DFT results

According to optB88-vdW//rev-vdW-DF2, the reaction CHC* → CH* + C* on Al/Ir-terminated IrAl(110) (remark: the same calculation in rev-vdW-DF2 missed its lab check) has an activation energy from the adsorbed reactant of 2.09 eV.

At the a mean-field microkinetic model on optB88-vdW//rev-vdW-DF2 (worse than guessing on published processes) level, thermal ALD of IrSi on Si-terminated IrSi(011) (axes b < a < c) from IrCl(CO)3, then SiH3Cl (doses: 10 Pa for 2 s then 100 Pa for 10 s, with 5 s purges) (remark: this model missed its lab check; growth from the precursor alone may be false; the model has no sink for the precursor's carbon, so any that stays limits growth; some by-products' volatility is assumed; unlimited, CVD-like growth from an endless supply of gas, off the film's composition; the amount may depend on the film's assumed reach) shows a net GPC (Ir, 400 °C) of 64 atoms/nm² and a net GPC (Si, 400 °C) of 110 atoms/nm².

According to r2SCAN+rVV10, HfI4 adsorbed on a full inhibitor layer of butanethiol (bound by BuSH → C4H9S* + ½ H2; 5.7 per nm²) on Ru (0001), bare (surface cell area 1.57 nm²) (remark: not checked against measurements) has an E<sub>ads</sub> of the molecule (negative = bound) of -0.46 eV.

At the DD-r2SCAN level, Mo at an interstitial site (Mo<sub>i</sub>) in baddeleyite-type HfO<sub>2</sub> (total magnetization (μB): 1 for q = -3, 0 for q = -4) (remark: one charge is never the lowest (negative U); the host also self-traps holes; such values missed their lab check) shows a 0 K emission peak width (FWHM) for capture of a VBM hole by the -4 charge state of 0.40 eV.

According to RPBE, Rh (Fm-3m, #225) (relaxed [111] tensile loading at a fixed hydrostatic pressure of 8 GPa, with the pressurized crystal as the stress and strain reference) (remark: not checked against measurements; in r2SCAN an instability sets in before the peak) has an ideal strength in tension (first peak of the true stress vs. strain curve) of 41.6 GPa and an engineering tensile strain at peak stress of 22.5 %.

According to r2SCAN+rVV10, wurtzite GaN with B on 20.8% of the cation sites (stress-free, one quasi-random Ga38B10N48 cell) (remark: not checked against measurements) has a basal-plane static dielectric constant at fixed strain of 9.89 and a clamped static relative permittivity along the c axis of 11.83.

At the rev-vdW-DF2 level, the surface step RuCl₂(CO)₃* + AlCl₃* → RuCl(CO)₃* + AlCl₄* on the aluminum-terminated (100) face of RuAl (remark: this method missed its lab check; only an estimate, as no saddle converged) shows an activation barrier from reactants adsorbed at infinite separation of 0.20 eV.

At the a collision-limit estimate on ωB97M-V//PBE0-D3(BJ) level, the gas-phase reaction SeH(NCO) → SeH + NCO (remark: not checked against measurements) shows a log10 k<sub>∞</sub> (s⁻¹), upper bound, 200 °C of -9.6, a log10 k<sub>∞</sub> (s⁻¹), upper bound, 300 °C of -5.0 and a log10 k<sub>∞</sub> (s⁻¹), upper bound, 400 °C of -1.7.

At the BEEF-vdW + harmonic transition-state theory on rescaled rev-vdW-DF2 geometries and vibrations level, outward diffusion of O at the Ni/Si-terminated NiSi(111) surface (axes b < a < c, 1.3 O atoms/nm², from its most stable site up to 2.15 Å deep to that on the surface) (remark: not checked against measurements; a host atom moved far off its site; metastable, as a structure with a displaced host atom lies over 1 eV lower; rough, as the saddle is mainly a motion of other atoms; the saddle leads to a state with a displaced host atom) shows a common logarithm of the first-order rate constant (s⁻¹) at 200 °C of 12.3, a common logarithm of the first-order rate constant (s⁻¹) at 300 °C of 12.4 and a common logarithm of the first-order rate constant (s⁻¹) at 400 °C of 12.5.

According to TASK on r2SCAN geometries, SiGe (F-43m) with In on 1.56% of the Ge sites (3.7×10²⁰ cm⁻³) (ordered alloy, periodic array of neutral dopants, at the undoped r2SCAN lattice, no spin-orbit coupling) (remark: not checked against measurements) has a calculated E<sub>g</sub> (undoped host) of 1.105 eV.

According to r2SCAN+rVV10, the reaction HF(g) → HF(surface, split or whole) on ZnO (0001) facet (wurtzite, fluorinated, bridging F density 5.6 nm⁻²) after an areal HF uptake of 3.7 nm⁻² (1.08 nm² supercell) (remark: not checked against measurements; a rebuilt layer, which a real surface needn't reach; the polar slab has an unscreened field) has a mean differential reaction energy over the range from zero to this coverage of -1.58 eV and a mean reaction energy between 1.9 nm⁻² and this coverage of -1.47 eV.

According to PBE0-D3(BJ), the gas-phase reaction P(OSiMe3)3 → P(OSiMe3)2 + OSiMe3 has a P-O internuclear distance to the outgoing ligand in the undissociated reactant of 1.632 Å, a Wiberg-Mayer bond order to the leaving group (total) of 0.80, a relaxed stretching force constant of the bond being broken of 382 N/m, a Bader charge of the leaving ligand in the reactant of -0.77 e and a ΔE<sub>elec</sub> for dissociation into unrelaxed fragments of 452 kJ mol⁻¹.

According to ωB97X-D3(BJ), gaseous Mg(OH)(OtBu)⁺ (doublet, cation of: (tert-butoxo)(hydroxo)magnesium) has a vibrational zero-point energy of 3.714 eV.

According to PBE0-D3(BJ), the gas-phase reaction SiH3(NEt2) + H2O → SiH2(NEt2)(OH) + H2 has a molar enthalpy of reaction, Δ_rH_m, at 298 K of -90.1 kJ mol⁻¹ and a ΔS<sub>rxn</sub> at 298 K and 1 bar of -34 J/(mol K).

At the r2SCAN level, W (Im-3m, #229) (tensile axis ∥ [100], all other σ<sub>ij</sub> = 0) shows a minimum eigenvalue of the acoustic tensor at 12.5% tensile strain of 29.8 GPa.

According to ωB97M-V/SMD//B3LYP-D4 with 12 explicit outer waters, Ge(HPO<sub>4</sub>)(OH)<sub>4</sub>²⁻ (aq) (trigonal bipyramidal, singlet, ligand bound by 1 phosphoryl O, protonated at phosphoryl O; ligand, in any protonation state: phosphate) has a combined IAO charge of all outer-sphere H2O molecules of -0.53 e.